DFT results

a free-standing (101) film of 8 cation layers cut from polar orthorhombic (Pca21) ZrO2 (polar axis c, with 1 × (O²⁻ added on the positive face and O²⁻ taken off on the negative face) per 37 Å² cell) was studied in r2SCAN+rVV10 (remark: not checked against measurements; includes the effect of the field from its faces' net charge), where its half the slab's total excess 2D stress along the 5.06 Å lattice vector (tensile positive) equals -0.47 N/m, its excess in-plane normal force per unit width per face perpendicular to the 5.06 Å cell edge (positive in tension) equals 7.05 N/m and its magnitude of the excess shear force per unit length per face along the 5.06 Å cell edge equals 0.74 N/m.